We ran HSE with exchange set by host (25% Si, 33% Ge) on Si_(1−x)Ge_x (x = 5%) doped with 10^19.23 cm⁻³ B and grown at 900 °C and found that its common logarithm of the number of holes per cubic centimeter is 19.23 and its supersaturation Δμ is 0.104 eV.

When a (101̄4) slab of rhombohedral O6 Pb1 Ti1 Zn2 (space group No. 146) is calculated with r2SCAN+rVV10, the semilocal ionization energy is 7.32 eV and the depth of the conduction band minimum below the vacuum level in semilocal DFT is 5.79 eV.

We ran HSE06 on orthorhombic Ag3 P1 Se4 (space group No. 31) and found that its calculated minimum vertical gap between the valence and conduction bands is 1.54 eV.

When cubic Au1 F6 Rb1 (space group No. 205) (nonmagnetic calculation) is calculated with r2SCAN, the cell volume per atom is 16.7 Å³/atom.

We ran r2SCAN on orthorhombic Ba1 Ga6 La3 (space group No. 38) and found that its net magnetization is 0.00 μ_B/atom.

When monoclinic Ba2 O6 Pa1 Y1 (space group No. 14) (species: CO2) is calculated with r2SCAN, the energy liberated on incorporation of CO₂ is 2.20 eV per molecule and the first-step CO₂ uptake by mass is 12.7 %.

We ran r2SCAN on monoclinic ordered Cs₀.₅Li₁.₅O (space group No. 12) and found that its ΔEf is -1.68 eV atom⁻¹.

When hexagonal F4 Fr1 Ga1 (space group No. 189) is calculated with r2SCAN, the ΔEf is -2.99 eV atom⁻¹.

When BAs grown at 900 °C (anion share 0.24) with Be at a doping level of 10^18.3 cm⁻³ is calculated with VASP (PBEsol with hybrid band edges), the common logarithm of the number of holes per cubic centimeter is 18.14, the thermal ionisation energy of the acceptor is 0.0474 eV, the solid solubility as log10(atoms/cm³) is 19.22 and the supersaturation Δμ is -0.439 eV.

When monoclinic Ba1 I2 O1 Pb1 (space group No. 12) is calculated with r2SCAN+rVV10, the ΔEf is -1.76 eV atom⁻¹.

We ran our DFT code (r2SCAN) on GaP-based alloy (GaAs fraction: 35%, dopant: Zn, doping level: 10^16/cm³, growth temp.: 850 °C, anion share: 0.45) and found that its common logarithm of the number of holes per cubic centimeter is 16.00, its thermal ionisation energy of the acceptor is 0.0358 eV and its supersaturation Δμ is -1.53 eV.

When trigonal C1 Hf4 Hg2 N2 (space group No. 164) is calculated with r2SCAN+rVV10, the ΔEf is -1.19 eV atom⁻¹.